rev-vdW-DF2 gives Cl/θ-TaN(0001) (single adatom, clean Ta-terminated surface) a distance to the nearest Ta atom (at the easiest hop's saddle) of 2.48 Å, a height above the clean surface's outermost atom (at the easiest hop's saddle) of 1.99 Å, a Bader charge (at the easiest hop's saddle) of -0.65 e and a magnitude of its Hirshfeld spin moment (at the easiest hop's saddle) of 0.00 μB.
GGA-PBEsol gives a single molybdenum adatom on Ta(110) whose surface layer is a quarter Mn (remark: the clean slab's structure differs between functionals; the added element's arrangement is assumed) a distance to the nearest Ta atom (at the easiest hop's saddle) of 2.37 Å, a height above the clean surface's outermost atom (at the easiest hop's saddle) of 1.80 Å, a Bader charge (at the easiest hop's saddle) of -0.33 e and a magnitude of its Hirshfeld spin moment (at the easiest hop's saddle) of 0.26 μB.